{"formula": "orthorhombic FeAlO3", "xc": "r2SCAN", "density ρ [g/cm3]": 4.42, "formation energy ΔE_cp relative to the most competing phases [meV/atom]": 27, "E_coh [eV/atom]": 5.83}
{"formula": "tetragonal PdCuAuZn", "sg": "P4/nmm, tetragonal", "xc": "r2SCAN", "ΔE_f [eV/atom]": -0.29}
{"formula": "orthorhombic Li3MoO4(O2)", "sg": "Cmc2_1, orthorhombic", "xc": "r2SCAN", "total magnetic moment per atom [μB/atom]": 0.00}
{"formula": "orthorhombic Cu2HgSI2", "sg": "Cmc2_1, orthorhombic", "xc": "HSEsol", "theoretical min. direct gap [eV]": 1.83, "density ρ [g/cm3]": 6.51, "formation energy ΔE_cp relative to the most competing phases [meV/atom]": -2}
{"formula": "cubic Mn6CuZnC2", "sg": "Fm-3m, cubic", "xc": "r2SCAN", "ΔE_f [eV/atom]": -0.07}
{"formula": "orthorhombic ScVBO4", "sg": "Pnma, orthorhombic", "xc": "r2SCAN", "density ρ [g/cm3]": 4.10, "formation energy ΔE_cp relative to the most competing phases [meV/atom]": 13, "E_coh [eV/atom]": 6.75}
{"formula": "rhombohedral LuOCl (lutetium oxychloride)", "sg": "R-3m, rhombohedral", "case": "start: r²SCAN", "xc": "GW (G0W0 from r2SCAN)", "theoretical energy band gap [eV]": 7.03}
{"formula": "ScNi3B2", "sg": "P6222", "xc": "r2SCAN", "volume [Å^3/atom]": 10.1}
{"formula": "triclinic Li3Mn2Fe3O8", "sg": "P1, triclinic", "xc": "r2SCAN", "total magnetic moment per atom [μB/atom]": 0.31}
{"formula": "tetragonal SrAu2S2", "sg": "I4_1/amd, tetragonal", "xc": "r2SCAN+rVV10", "volume [Å^3/atom]": 23.7}
{"formula": "orthorhombic IrGe", "sg": "Pnma, orthorhombic", "xc": "r2SCAN", "total magnetic moment per atom [μB/atom]": 0.00}
{"formula": "triclinic Tl2SiS3", "sg": "P-1, triclinic", "xc": "PBE", "ΔE_f [eV/atom]": -0.60}
{"formula": "ZnMnCrO4", "sg": "C2/c", "xc": "r2SCAN+U", "volume [Å^3/atom]": 10.5}
{"formula": "tetragonal Ti2Si", "sg": "I4/mcm, tetragonal", "xc": "PBE", "total magnetic moment per atom [μB/atom]": 0.00}
{"formula": "hexagonal U2Sc", "sg": "P6/mmm, hexagonal", "xc": "r2SCAN", "largest atomic magnetic moment [μ_B]": 1.28, "J_s [T]": 0.00, "absolute DOS spin polarization at E_F [%]": 0.0, "energy advantage of parallel spin alignment over the best alternative arrangement [meV per magnetic atom]": -38}
{"formula": "RbYTe2", "sg": "R-3m", "xc": "PBE", "volume [Å^3/atom]": 38.0}
{"formula": "tetragonal Mn2TlSbTe", "sg": "I4mm, tetragonal", "xc": "r2SCAN", "density ρ [g/cm3]": 6.45, "formation energy ΔE_cp relative to the most competing phases [meV/atom]": -17, "E_coh [eV/atom]": 3.02}
{"formula": "tetragonal AgGdSe2", "sg": "I4_1md, tetragonal", "xc": "r2SCAN", "volume [Å^3/atom]": 25.2}
{"formula": "La2CoFeO6", "sg": "R-3", "xc": "r2SCAN", "volume [Å^3/atom]": 11.5}
{"formula": "hexagonal Ba5Sb3As", "sg": "P6_3/mcm, hexagonal", "xc": "r2SCAN", "density ρ [g/cm3]": 5.13, "formation energy ΔE_cp relative to the most competing phases [meV/atom]": 125, "E_coh [eV/atom]": 3.50, "D(E_F) [per eV per atom]": 0.59}
{"formula": "monoclinic Al3CrO5(OH)2", "sg": "Cc, monoclinic", "xc": "r2SCAN+U", "ΔE_f [eV/atom]": -2.64}
{"formula": "orthorhombic ZrBrCl", "sg": "Pnma, orthorhombic", "xc": "HSE06", "theoretical min. direct gap [eV]": 1.07}
{"formula": "V(PO4)Cl", "sg": "C2/c", "xc": "r2SCAN+U", "ΔE_f [eV/atom]": -2.23}
{"formula": "CrS", "sg": "C2/c", "xc": "HSE06", "theoretical energy band gap [eV]": 1.99}
{"formula": "monoclinic CsC8P", "sg": "P2_1/m, monoclinic", "xc": "r2SCAN+rVV10", "density ρ [g/cm3]": 2.81, "formation energy ΔE_cp relative to the most competing phases [meV/atom]": 105, "E_coh [eV/atom]": 6.62}
{"formula": "rhombohedral Mn7In2O10", "sg": "R3m, rhombohedral", "xc": "r2SCAN+U", "volume [Å^3/atom]": 13.6}
{"formula": "SrMn5O6", "sg": "C2", "xc": "r2SCAN+U", "largest atomic magnetic moment [μ_B]": 4.00, "J_s [T]": 0.00, "energy advantage of parallel spin alignment over the best alternative arrangement [meV per magnetic atom]": -139}
{"formula": "orthorhombic Na2S (sodium sulphide)", "sg": "Pmm2, orthorhombic", "xc": "r2SCAN", "formation energy ΔE_cp relative to the most competing phases [meV/atom]": 93}
{"formula": "CsKCdO2", "sg": "P21/c", "xc": "DD-r2SCANH with spin-orbit coupling", "theoretical energy band gap [eV]": 4.07}
{"formula": "Li2RuSbO6", "sg": "Pnn2", "xc": "r2SCAN", "volume [Å^3/atom]": 10.6}
{"formula": "tetragonal SrHCl (strontium hydride chloride)", "sg": "P4/nmm, tetragonal", "xc": "G0W0 with the Bethe-Salpeter equation (from r2SCAN)", "theoretical E_g^opt (G0W0+BSE) [eV]": 5.90, "lowest direct exciton energy (G0W0+BSE) [eV]": 5.90, "theoretical E_b of the optical-gap exciton [eV]": 0.52}
{"formula": "LiCuNbBr7", "sg": "C2/m", "xc": "r2SCAN+rVV10", "ΔE_f [eV/atom]": -1.01}